crystal  symmetry  case  functional  remark  volume [Å³ per atom]
ordered TiRh$_{2}$Si$_{0.5}$Ge$_{0.5}$  Cmmm  -  PBEsol  doubtful: it relaxed to a cell whose proportions differ from the given one's by over 8%  14
ordered Ge$_{0.25}$Si$_{0.75}$  Pmma  -  GFN1-xTB (tight binding)  -  22
Zr6PtSb2  P-62m  +2.4% biaxial strain in the (11-20) plane  r²SCAN+SOC  -  23
LaHBrI  R3m  at 2 GPa  r²SCAN+D3(BJ)  -  26
NiPt$_{3}$Au$_{4}$  R$\bar{3}$m  -  MACE-MPA-0 (machine-learned potential)  -  16
In4AsPBi2  I-4  -  HSE06  -  32
Al$_{3}$N$_{2}$P  P3m1  -  PBEsol  -  13
2H-YCuO$_{2}$  P6$_{3}$/mmc  under 2.5 GPa pressure  SCAN+rVV10  -  15
BaNiCl$_{6}$  R$\bar{3}$m  -  HSE06  -  26
YScCu2Ga2  P-3m1  -  r2SCAN  -  18
Ag$_{2}$LiAsTe$_{4}$  I$\bar{4}$  -  PBEsol  -  30
PdPt$_{3}$Te$_{4}$  C2/m  -  PBEsol  -  21
Ag4Ti2SeSTe4  Cm  -  r2SCAN  -  29
SrRhSi$_{3}$  I4mm  -  OFR2  -  18
B$_{3}$N$_{2}$Sb  R32  -  rev-vdW-DF2  -  15
MoRu$_{3}$  P6$_{3}$/mmc  -  r²SCAN+rVV10  -  14
CuF$_{3}$  C2/m  -  LDA  -  11
NbPt$_{2}$Cu  Pmmm  -  PBEsol  -  15
YInGa  P3m1  -  BEEF-vdW  -  24
Ga5N4As  I-4m2  -  HSE06  -  13
ordered ZnSe$_{0.75}$Te$_{0.25}$  P3m1  -  r2SCAN  -  24
In$_{2}$Al$_{5}$P$_{3}$Bi$_{4}$  R3m  -  r2SCAN  -  28
B3 BeSe  -  under biaxial strain of -2.4% in the (111) plane  r2SCAN  -  17
ordered Cd$_{0.8}$Hg$_{0.2}$S$_{0.2}$Te$_{0.8}$  R3m  -  HISS  -  33